DFT results

Task: estimate the hybrid DFT (HSE06) result for the (100) surface plane of monoclinic HgGeSe (P2_1/m) (d_slab = 11.8 Å).
Answer: calculated band-gap energy 0.0 eV

Task: estimate the vdW-DF-C09 result for an As-on-P substitution (site 2 of 2) in monoclinic LiTiP2O7 (lithium titanium pyrophosphate) (P2_1) (1 in every 8 substituted) (remark: doubtful: it includes the strain energy of another functional's geometry).
Answer: energy of substitution 2.1 eV